{"compound": "CH₂C(O)CCHCHC/Rh(211)", "method": "rev-vdW-DF2", "shortest C–Rh bond length between adsorbate and surface [angstrom]": 1.99, "shortest O–Rh bond length between adsorbate and surface [angstrom]": 2.10, "longest intra-adsorbate C-C bond length [angstrom]": 1.48, "C-O bond length of the adsorbed species [angstrom]": 1.29}